Calculated properties

compound, symmetry, system, method, remark, result
KCaBi, "P4/nmm, tetragonal", -, DFT-PBEsol, doubtful, one-third of the trace of the high-frequency dielectric tensor 7.144; polarization-averaged long-wavelength refractive index 2.673
MgLiAgTiSe4, I-4, -, DFT-PBEsol, -, one-third of the trace of the high-frequency dielectric tensor 7.194; polarization-averaged long-wavelength refractive index 2.682
SrPb4SeS4, "Imm2, orthorhombic", -, DFT-PBEsol, doubtful, one-third of the trace of the high-frequency dielectric tensor 13.93; polarization-averaged long-wavelength refractive index 3.732
Ba2Bi2S5, "C2/m, monoclinic", -, DFT-r2SCAN, -, one-third of the trace of the high-frequency dielectric tensor 8.433; polarization-averaged long-wavelength refractive index 2.904
Li4HF3, "Pm-3m, cubic", under +0.75% shear between [110] and [001], PBEsol+D3(BJ), -, one-third of the trace of the high-frequency dielectric tensor 2.368; polarization-averaged long-wavelength refractive index 1.539
ordered AgBr0.75I0.25, "I-42m, tetragonal", -, DFT-PBEsol, doubtful, one-third of the trace of the high-frequency dielectric tensor 5.109; polarization-averaged long-wavelength refractive index 2.260
K2CdThTe3S, Pm, -, DFT-PBEsol, -, one-third of the trace of the high-frequency dielectric tensor 6.212; polarization-averaged long-wavelength refractive index 2.492
Ba3Sr3O2S4, Cm, -, DFT-PBEsol, -, one-third of the trace of the high-frequency dielectric tensor 4.848; polarization-averaged long-wavelength refractive index 2.202
Li2Ba2ZrSe3S2, "C2/m, monoclinic", -, DFT-PBEsol, doubtful, one-third of the trace of the high-frequency dielectric tensor 6.838; polarization-averaged long-wavelength refractive index 2.615
LaNbS4, "I41/a, tetragonal", -, DFT-r2SCAN, -, one-third of the trace of the high-frequency dielectric tensor 7.609; polarization-averaged long-wavelength refractive index 2.758
CaGeF6, "R-3m, rhombohedral", -, DFT (LDA), -, one-third of the trace of the high-frequency dielectric tensor 2.377; polarization-averaged long-wavelength refractive index 1.542; optical anisotropy Δn (ne − no) 0.035
Rb2K2BeAs2, "R-3m, rhombohedral", -, DFT-PBEsol, doubtful, one-third of the trace of the high-frequency dielectric tensor 4.745; polarization-averaged long-wavelength refractive index 2.178
HgZn4S5, I-4, -, DFT-r2SCAN, -, one-third of the trace of the high-frequency dielectric tensor 5.964; polarization-averaged long-wavelength refractive index 2.442
CuAl2Se3Br, "Cm, monoclinic", -, DFT-PBEsol, doubtful, one-third of the trace of the high-frequency dielectric tensor 6.279; polarization-averaged long-wavelength refractive index 2.506
RbLiGeF6, P312, +2.4% shear strain between [0001] and [1-100], r²SCAN+D3(BJ), -, one-third of the trace of the high-frequency dielectric tensor 1.866; polarization-averaged long-wavelength refractive index 1.366
BaSc2S2Se2, "Cccm, orthorhombic", -, DFT-r2SCAN, -, one-third of the trace of the high-frequency dielectric tensor 4.868; polarization-averaged long-wavelength refractive index 2.206
ordered MgSi0.5Ge0.5As2, "I-4, tetragonal", -, DFT-PBEsol, doubtful, one-third of the trace of the high-frequency dielectric tensor 11.20; polarization-averaged long-wavelength refractive index 3.347
CaCdF4, "Pmmn, orthorhombic", periodic 2/2 multilayer, DFT-PBEsol, -, one-third of the trace of the high-frequency dielectric tensor 2.592; mean κ_lat (T = 300 K) 3.238 W m⁻¹ K⁻¹; orientation-averaged phonon thermal conductivity at 300 K for isotopically pure material 3.244 W m⁻¹ K⁻¹; polarization-averaged long-wavelength refractive index 1.610
Cu2ZnICl3, "Cm, monoclinic", -, DFT-r2SCAN, -, one-third of the trace of the high-frequency dielectric tensor 4.013; polarization-averaged long-wavelength refractive index 2.003
ZnCd2S3, "P-3m1, trigonal", -, DFT-r2SCAN, doubtful, one-third of the trace of the high-frequency dielectric tensor 8.081; polarization-averaged long-wavelength refractive index 2.843
Be3Cd3SeTe5, "P3m1, trigonal", -, DFT-PBEsol, doubtful, one-third of the trace of the high-frequency dielectric tensor 8.075; polarization-averaged long-wavelength refractive index 2.842
CdZn2SSe2, "Cm, monoclinic", "ε = +3% along [100], all other strain components zero", DFT-PBEsol, doubtful, one-third of the trace of the high-frequency dielectric tensor 7.302; polarization-averaged long-wavelength refractive index 2.702
Cs2PbBr3I, "I4mm, tetragonal", -, DFT (LDA), doubtful, one-third of the trace of the high-frequency dielectric tensor 3.950; polarization-averaged long-wavelength refractive index 1.988
Ca3CdO4, "Cmmm, orthorhombic", -, DFT-PBEsol, -, one-third of the trace of the high-frequency dielectric tensor 4.297; polarization-averaged long-wavelength refractive index 2.073